Simulation summary

With DFT-HSE06, we obtain for Li2EuGeSeS3 (space group Cm) a calculated E_g^dir of 2.12 eV.